Calculated properties

RPA@PBEsol//r2SCAN+rVV10 gives the reaction O(surface) + H2S(g) → S(surface) + H2O(g) on pristine bixbyite Y$_{2}$O$_{3}$(111) after O-to-S substitution at 3.1 sites per nm² (1.94 nm² cell) (remark: not checked against measurements) a mean differential reaction energy over the range from zero to this coverage of -0.04 eV.
HSE06//r2SCAN+rVV10 predicts that the reaction OH(surface) + 1/2 Cl2(g) → Cl(surface) + 1/2 O2(g) + 1/2 H2(g) on GaN(10$\bar{1}$0) with 6.1 × 10¹⁴ OH cm⁻² replaced by Cl, starting from one OH per top Ga and one H per top N (0.99 nm² cell) (remark: not checked against measurements) has a mean differential reaction energy over the range from zero to this coverage of 1.22 eV.